Calculated properties

1. orthorhombic NiPdS2 (Pmmm), temperature: 300: Boltzmann equation in PET-MAD, on a structure that the potential relaxed and DFT didn't average phonon thermal conductivity at room temperature from Boltzmann transport with an ML potential 38.39 W/m-K, phonon thermal conductivity in the direction of highest conductivity at room temperature from Boltzmann transport calculations with an ML potential 44.44 W/m-K, lattice thermal conductivity along the least conductive direction at room temperature (BTE, machine-learned potential) 28.53 W/m-K, anisotropy factor κ_lat(max)/κ_lat(min) at room temperature from the BTE with MLIP force constants 1.56, average isotopically pure lattice thermal conductivity at room temperature (BTE, machine-learning potential) 41.30 W/m-K, average phonon linewidth-to-frequency ratio at room temperature from the Boltzmann transport equation with a machine-learned interatomic potential 0.93 %
2. Sc15Sb17S48 (P1), gap: HSE06, wavelength: 1310, height: 262: r2SCAN with the gap of HSE06, with independent particles largest principal refractive index at 1310 nm 3.20
3. hexagonal PtPb: anisotropic Eliashberg theory in PBEsol anisotropic Eliashberg Tc 3.1 K
4. orthorhombic CuAuTe (Pnma): r2SCAN meta-GGA D_calc 10.29 g cm⁻³, ΔE vs. competing phases 121 meV per atom, E_coh 3.16 eV atom⁻¹, density of states at the Fermi level 0.13 per eV per atom
5. tetragonal DyNiCuSi2 (P4/nmm): phonons alone in r2SCAN, at 300 K electronic mean free path ℓ at room temperature calculated with r²SCAN 10.3 nm
6. trigonal Co3GeSi5 (P-3m1): r2SCAN meta-GGA volume 12.8 Å^3/atom
7. LuCl (P-6m2): HSE06 hybrid DFT calculated band gap Eg 0.00 eV
8. cubic Laves phase LuCo2 (Fd-3m), no spin: r2SCAN meta-GGA bulk modulus K 162 GPa